LDA run on Sc2ZrIn (#123) finished: volume = 21 Å³/atom
HSE06 run on ordered CaS0.5Te0.5 (#166) finished: theoretical band gap = 2.2 eV
r2SCAN run on V2Mo3 (#166) (remark: without LO-TO splitting) finished: highest zone-center phonon frequency = 273 cm-1
HSE06 run on Rh3CuIn4 (P4/mmm) finished: formation energy = -0.5 eV/atom
HSE06 run on Cu2GeSSe2 (Imm2) finished: volume = 21 Å³/atom
PBEsol run on KVOBr3Cl (#1), biaxial ε∥ = +0.75%, (001) plane finished: lowest optical phonon at the zone centre (negative if imaginary) = 52.47 cm⁻¹
HSE06 run on B1 gallium(III) nitride, uniaxial [001] strain of +1% finished: theoretical band gap = 1.8 eV; vs experiment: unstrained GaN (P63mc): band gap 3.44 eV (direct)
PBEsol run on Pt2Ni4AlGe5 (#139) finished: density of states within about 0.4 eV of the Fermi level = 0.443 states/eV per atom